RbBrF2 (P63/mmc), biaxial ε∥ = +2%, (0001) plane / HISS / calculated Eg (direct): 5.604 eV / E_strained − E_unstrained: 1.217 meV per atom / average in-plane stress (σxx + σyy)/2 (tensile > 0): 0.349 GPa
RhCu3 (I4/mmm) / vdW-DF2 / near-Fermi-level density of states (DOS, window half-width ≈ 0.2 eV): 0.726 states/eV per atom / mean carrier speed at the Fermi energy: 1.934 10⁵ m/s
InGaBAlP4 (Pm), uniaxial strain ε = -1.2% along [001] / MACE-MPA-0 (machine-learned potential) / minimum optical phonon frequency ω_min at the Γ point (imaginary modes negative): 68.05 1/cm
LaNiRuSn2 (I-4m2) / PBEsol (remark: without LO-TO splitting) / highest optical phonon frequency at Γ: 247 1/cm